At the r2SCAN+rVV10 level, Mo(CO)6 on Cl-terminated Si0.5Ge0.5(100)-(2×1), with one Cl per dimer atom (intact molecule, surface coverage 0.82 nm^-2) (remark: not checked against measurements; one random arrangement of the alloy) shows an adsorption energy (negative if bound) of -0.46 eV. According to r²SCAN, a Zn atom (bonded to 4 O; 3.78 Å from the defect) at interstitial H (charge -1; as a hydroxyl; nearest metals Ga at 2.4 Å, In at 2.6 Å, Ga at 2.7 Å, Zn at 2.8 Å and In at 3.3 Å) in a-InGaZnO4 (remark: such values missed their lab check; a learned potential made the glass; it may ionize in a larger cell; metals trap two of the electrons, and in HSE06 such forms are almost never as stable as charge +1) has a quadrupole coupling C_Q of ⁶⁷Zn of 28.8 MHz and a field-gradient asymmetry η of 0.46. According to rev-vdW-DF2, SiCl3OC(CH3)(CHC(CH3)(O)) adsorbed on Si-terminated NiSi2(111) (remark: a lower, chelated state may have been missed) has a zero-point energy change on adsorption of -0.01 eV, a net Bader charge on the adsorbate of -1.34 e, a work function change on adsorption (one adsorbate per 1.54 nm²) of -0.08 eV and a highest harmonic wavenumber of the adsorbate of 3072 cm-1. According to r2SCAN+rVV10, CF3 adsorbed on α-cristobalite SiO2(101) with 2.4 OSiMe3 and 2.4 OH per nm² (coverage 0.61 per nm², intact) (remark: one of several forms of this termination; at best metastable, as a reacted form is lower in r2SCAN+rVV10) has a shortest nonbonded distance from adsorbate F to surface H of 2.24 Å and a largest change in C-F bond length on adsorption of 0.005 Å. At the RPBE//r2SCAN+rVV10 level, an inhibitor layer of butanoic acid (bound by nPrCOOH → C4H7O2* + ½ H2) on bare TiN(100) slab (simulation cell cross-section 1.78 nm²) (remark: r2SCAN+rVV10 missed its lab check on layers' densities and losses; its electronic state is in doubt) shows a saturation coverage (until sites run out or further molecules gain over 1.6 eV less than the first) of 5.0 molecules per nm². According to HSE06 + Boltzmann transport with a constant relaxation time, Sr7Au3 (P63mc) (r2SCAN-optimized geometry) (remark: the same calculation in r2SCAN missed its lab check on Hall coefficients for a constant mean free path) has an ordinary weak-field Hall coefficient at 295 K (negative if electron-like) (field along a) of -3.24 ×10⁻¹⁰ m³/C, an ordinary weak-field Hall coefficient at 295 K (negative if electron-like) (field along c) of 16.5 ×10⁻¹⁰ m³/C and an ordinary weak-field Hall coefficient at 295 K (negative if electron-like) (averaged over directions) of 3.34 ×10⁻¹⁰ m³/C. According to DD-r2SCAN, Zr-site Re (Re_{Zr}) in baddeleyite (zirconia) (overall spin moment 3 μB when the defect charge is 0, 2 μB when it is -1) has a mass-weighted displacement ΔQ between the charge states (0/-1) of 1.31 amu^½ Å and a largest displacement of an atom between the charge states (0/-1) of 0.14 Å. According to optB88-vdW//rev-vdW-DF2, HCN adsorbed on Cu(111) (remark: the same calculation in rev-vdW-DF2 missed its lab check) has an adsorption energy (negative if bound) of -0.37 eV and a formation energy (against CH4(g), NH3(g) and H2(g)) of 2.73 eV. According to GGA-PBEsol, La-doped tetragonal (P42/nmc) Hf0.5Zr0.5O2 with La on 6.25% of cation sites and compensating vacancies on 1.56% of O sites (on a (111) polar-phase template at 0% epitaxial strain, in its own energetically favored orientation, one Hf15Zr15La2O63 quasirandom configuration) (remark: the same calculation in r2SCAN+rVV10 missed its lab check; the tetragonal cell is distorted, and is tetragonal only on average) has an energy relative to the polar Pca21 film of 15.3 meV per formula unit. At the ωB97M-V//ωB97X-D3(BJ) level, the reactant-side complex (gas-phase protolysis, MoO2F2 + N2H4 → MoO2(NH2NH)F + HF) (singlet state) (remark: not checked against measurements) shows an enthalpy at 298 K relative to the separated reactants of -96.1 kJ/mol. At the DD-PBE0 on HSE06 geometries level, Si on C's site in 4H-SiC (P63mc) (4H polytype, charge +1, spin 1/2, on the quasi-cubic site of C, about C1 symmetry, nucleus: Si with 3 C at 1.87 to 1.88 Å and 1 Si at 2.16 Å, 2.16 Å from the atom with the most spin) (remark: the isotropic part lacks core polarization) shows an isotropic ²⁹Si hyperfine coupling a of 9.61 MHz and an axial ²⁹Si hyperfine coupling b (A∥ = a + 2b) of 0.52 MHz. At the RPBE//rev-vdW-DF2 level, the reaction CH2C(C)C(CH2)CH2* + O* → CH2C(C)C(CH)CH2* + OH* on Ru(10-15) shows an activation barrier from the separately adsorbed reactants of 1.98 eV. According to LAK on r2SCAN geometries, P-4m2 Si3Ge doped with 1.5×10²¹ cm⁻³ Bi (4.17% of the Si sites) (ordered alloy, periodic array of neutral dopants, site beside 2 Si and 2 Ge, at the undoped r2SCAN lattice, site symmetry mm2, no spin-orbit coupling) (remark: the same calculation in HSE06 missed its lab check; another form is close in energy, and other methods may prefer it) has a calculated change in the band gap (undoped host with as many electrons in jellium) of 0.001 eV. At the HSE level, N-site Ge (Ge_{N}) in β-silicon nitride (charge +2, spin 1/2, on the N site with 3 Si at a mean 1.73 Å, about C1 symmetry, nucleus: N with 3 Si at 1.71 to 1.74 Å, 2.95 Å from the atom with the most spin) (remark: this charge is never the stable one) shows a net p spin on the atom (in its PAW sphere) of 0.051 electrons. According to r2SCAN+rVV10, a short-circuited SrIrO3/KNbO3/SrIrO3 (001) capacitor with a tetragonal P4mm film and IrO2-terminated electrodes (17 cation planes thick, ending in KO, cubic perovskite SrIrO3 strained to fit the film, abrupt single-domain model, at the interface that the polarization points toward) (remark: not checked against measurements) has an areal density of contacts from the film's O to the electrode's Ir of 6.3 per nm², a shortest length of contacts from the film's O to the electrode's Ir of 1.97 Å, a mean length of contacts from the film's O to the electrode's Ir of 1.97 Å, an areal density of contacts from the film's K to the electrode's O of 25.4 per nm², a shortest length of contacts from the film's K to the electrode's O of 2.89 Å and a mean length of contacts from the film's K to the electrode's O of 2.89 Å. At the r2SCAN with spin–orbit coupling + a Boltzmann size-effect model level, SrNi3Ge2 (P63/mmc) (orientation-averaged, single crystal, diffuse surface scattering (p = 0)) (remark: not checked against measurements; its bulk resistivity comes from a calculation that missed its lab check) shows a square-wire resistivity at 295 K (5 nm wide) of 218 μΩ cm, a square-wire resistivity at 295 K (10 nm wide) of 145 μΩ cm, a square-wire resistivity at 295 K (20 nm wide) of 107 μΩ cm and a square-wire resistivity at 295 K (50 nm wide) of 84.9 μΩ cm.